DFT results

DFT-r2SCAN predicts that H diffusion along the coincidence interface of Cu(111) with N-terminated wurtzite AlN(000-1) (matched at 13:9 surface cells, rotated by 13.9°, AlN strained by -2.2% and -2.2%) (remark: this method missed its lab check; an idealized interface; some host atoms leave their sites in the lowest form; the cell's two interfaces act on each other across the thin layer) has an energy of the interstitial H above the most stable state of H there of 0.07 eV.